Calculations on SnGeSi2O8 [No. 44] (at 5 GPa) with PBEsol yield a CBM effective mass of 0.32 mₑ.
With PBE, we obtain for a sheet of CuGaBr4 (+1% biaxial strain in its plane) a calculated E_gap of 0.49 eV.
With LDA, we obtain for ordered GeS0.25Se0.75 [No. 9] (remark: doubtful: it includes the strain energy of another functional's geometry) a configurational energy (Pm ordering taken as zero) of -0.111 meV per atom.
Calculations on the zinc tin oxide ZnSn3O4 [No. 99] (at 6 GPa) with PBE+D3(BJ)+U yield an average volume per atom of 15.0 Å3/atom.
Calculations on HfN [P63/mmc] with AM05 yield an enthalpy of formation of -1.81 eV per atom. As measured, HfN (Fm-3m) has a formation enthalpy of -373.6 kJ/mol (298.15 K).
With RPBE, we obtain for SnGeHfSiO8 [No. 44] a CBM effective mass of 0.31 mₑ.
With PET-OMat-S (machine-learned potential), we obtain for NbBSn2 [No. 160] an enthalpy of formation of 0.21 eV per atom.
Calculations on antifluorite K2Se with GW (G0W0 from PBE) yield a calculated direct gap Eg,dir of 3.836 eV.